Calculated properties

BN (F-43m), Al on B's site, neutral / PBEsol / nearest-neighbor Al–N distance (4 N atoms) 1.75 Å / Al–N bond-stretching stiffness for each of the 4 N atoms closest to Al 22.4 eV/Å²